Simulation summary

Calculations on monoclinic ZnInSiN3 (Cc) with HSE06 yield a computed band gap Eg of 2.89 eV.
Calculations on monoclinic Cd4Zn6TeS3Se6 (Pm) with r2SCAN yield a computed band gap Eg of 1.26 eV.
With HSE06, we obtain for the (110) surface of Cs3IrH6 (Fm-3m) (12.7 Å film) a computed band gap Eg of 2.66 eV.
Calculations on orthorhombic TiIr5 (Cmmm) with optPBE-vdW yield a computed band gap Eg of 0.00 eV.
Calculations on a (110)-oriented tetragonal Nb2CrRuN2 surface (P4mm) (slab thickness = 8.5 Å) with PBEsol yield a computed band gap Eg of 0.00 eV.
Calculations on a (311)-oriented L12 Ni3Al surface (slab thickness = 5.3 Å) with HSEsol yield a computed band gap Eg of 0.00 eV. Experimentally, bulk Ni3Al (Cu3Au type, Pm-3m) has a band gap of 0 eV (a metal, no gap).
With PBEsol, we obtain for the (110) surface of In2NAs (Pmc21) (10.1 Å film) a computed band gap Eg of 0.53 eV.
With HSE06, we obtain for a (010)-oriented monoclinic YCuSTe surface (P2_1/c) (slab thickness = 7.4 Å) a computed band gap Eg of 1.46 eV.
With N12-SX, we obtain for the (100) surface of AgCuIn2Te4 (I-42m) (15.8 Å film) a computed band gap Eg of 0.85 eV.
Calculations on Cd2SPo (I-42d) with HSE06 yield a computed band gap Eg of 0.74 eV.
Calculations on a sheet of ZnTeMoO6 (P21212) (1 layer) with sX-LDA yield a computed band gap Eg of 4.06 eV.
With HSE06, we obtain for monoclinic TiMnO4 (P2/c) (remark: not the ground state) a computed band gap Eg of 2.60 eV.
Calculations on tetragonal MgYPd2 (P4/mmm) with HSE06 yield a computed band gap Eg of 0.00 eV.
Calculations on a (010)-oriented monoclinic LaNb2O6 surface (C2/m) (slab thickness = 8.1 Å) with PBEsol yield a computed band gap Eg of 0.82 eV.
Calculations on monoclinic Fe2Pt2PdNi (Cm) with HSE06 yield a computed band gap Eg of 0.00 eV.
With HSEsol, we obtain for the (001) surface of ZnVO3 (Pnma) (5.0 Å film) a computed band gap Eg of 2.38 eV.